{"compound": "Ga3AlAs3N", "space_group": "Pmm2", "method": "GGA-PBEsol", "formation energy per atom [eV/atom]": -0.32}